formula	symmetry	system	functional	remark	formation energy from the elements [eV per atom]
Ca2GeS4	Fddd	-	TM	doubtful: it includes the strain energy of another functional's geometry	-1.5
Ti3W2Zn	P4/mmm	-	WC	doubtful: it includes the strain energy of another functional's geometry	-0.1
Sr2CaO3	Fddd	-	PBEsol	-	-2.9
Rb3TlLa2In2O8	C2/m	-	MACE-MPA-0 (machine-learned potential)	-	-2.0
IrAu2Zn5	I4/mmm	-	MACE-MPA-0 (machine-learned potential)	-	-0.2
Sc4AgZn	P4/mmm	-	BLYP	doubtful: it includes the strain energy of another functional's geometry	-0.2
Ta3Te2	I4/mmm	2D slab, 1-layer-thick film	r²SCAN+rVV10	doubtful: it includes the strain energy of another functional's geometry	-0.2
La4RuIr	Cmmm	-	OFR2	doubtful: it includes the strain energy of another functional's geometry	-0.5